Simulation summary

Crystal  Space group  Case  Functional  Calculated minimum direct band gap [eV]  experimental value
Ba3V2O8  R-3m  -  DFT-LDA  3.824  optical gap = 4.0 eV (rhombohedral, fundamental absorption boundary, optical absorption)
orthorhombic Cu2MgCl4  Aem2, orthorhombic  -  GGA-PBEsol  1.193  -
rhombohedral ordered Hg0.6Cd0.4S  R3m, rhombohedral  constrained to the Pb3Cd2S5 lattice  HSE  0.675  -
tetragonal RbO4Cl  P42/nmc, tetragonal  -  GGA-PBEsol  5.556  -